First-principles data

## aminated monoclinic HfO2(001), with 3.8 bridging NH2 and 3.8 bridging OH per nm², then modified (added HCl: 5.7 per nm²), recoil ejection of Cl from the surface, kick along the outward normal to the Cl atom, which has no covalent bonds to the surface and lies 0.08 Å below the highest atom, 1.06 nm² cell at 0 K
r2SCAN molecular dynamics results
remark: not checked against measurements
estimated final outward KE of escaped ClH(NH3) following a recoil of 1.33 eV: 0.15 eV
estimated final outward KE of escaped ClH(NH3) following a recoil of 1.511 eV: 0.39 eV
estimated final outward KE of escaped ClH(NH3) following a recoil of 1.951 eV: 0.68 eV
estimated final outward KE of escaped ClH(NH3) following a recoil of 3.251 eV: 1.25 eV
estimated final outward KE of escaped ClH(NH3) following a recoil of 4.483 eV: 1.93 eV
estimated final outward KE of escaped Cl(NH4) following a recoil of 5.554 eV: 2.33 eV